DFT-r2SCAN gives BaRh3Cu2 in P6/mmm a main component V_zz of the EFG tensor at Ba of 5.38 ×10²¹ V/m², an EFG asymmetry (Ba) of 0.00, a magnitude of the Ba quadrupole coupling constant of 30.7 MHz, a highest nuclear quadrupole resonance frequency of barium of 15.4 MHz, a main component V_zz of the EFG tensor at Rh of -3.93 ×10²¹ V/m² and an EFG asymmetry (Rh) of 0.35. r2SCAN+rVV10 predicts that K2Y2ZrSe6 in C2/m has a main component V_zz of the EFG tensor at Zr of 0.75 ×10²¹ V/m², an EFG asymmetry (Zr) of 0.98, a magnitude of the Zr quadrupole coupling constant of 3.19 MHz and a highest nuclear quadrupole resonance frequency of zirconium of 0.848 MHz.